Crystal & Symmetry & Case & Functional & Remark & Result \\
\hline
Ir & Fm-3m & Sn on Ir's site at the 1/2⟨110⟩ 60° dislocation, Burgers vector 1/2⟨110⟩, line along ⟨110⟩, glide plane (111), one defect per 8.1 Å of line & PBEsol & - & nearest-neighbor distance of Sn at the dislocation core 2.66 Å; q_Löwdin(Sn) at the dislocation core -0.26 e; separation between the most favourable binding site and the centre of the dislocation core 4.2 Å; percentage excess in Voronoi volume at its preferred site in the pristine core 8.2 % \\
gallium(III) phosphide (GaP) & - & oxygen replacing phosphorus ($\mathrm{O_{P}}$), total magnetic moment 1 μB for q = 0 and 0 μB for q = -1 & HSE06 & one vibration describes it poorly; such values missed their lab check & Huang–Rhys factor in charge state 0, starting from the geometry of charge state -1 74; ħΩ (charge 0, 0/-1 configuration coordinate) 14 meV; Huang–Rhys factor in charge state -1, starting from the geometry of charge state 0 26; ħΩ (charge -1, 0/-1 configuration coordinate) 17 meV; FWHM at 0 K of the luminescence from hole capture by a centre of charge -1 0.22 eV \\
the reaction CH3N* → CH3* + N* on Al/Rh-terminated RhAl(110) & - & - & r2SCAN+rVV10//rev-vdW-DF2 & not checked against measurements & energy of reaction with all species adsorbed separately 0.60 eV \\
one Re atom on free-standing monolayer 1H-MoS2 with two neighbouring S vacancies in the upper face & - & - & HSE06+rVV10 on r2SCAN+rVV10 geometries & the same calculation in r2SCAN+rVV10 missed its lab check; a second code binds it more weakly; a lower state that displaces an atom of the sheet isn't counted & E$_{sheet}$ + E$_{free}$ atom − E$_{sheet}$+atom at the most stable site 4.79 eV \\